First-principles data

At the r2SCAN+rVV10 level, Ti₅ZnSb₂ (I4/mcm, #140) shows an energy given off on taking up F2 of 9.62 eV per molecule.

At the r2SCAN+rVV10 level, Ti5In2Sb (I4/mcm) (remark: the crystal is unstable) shows an energy given off on taking up F2 of 11.44 eV per molecule.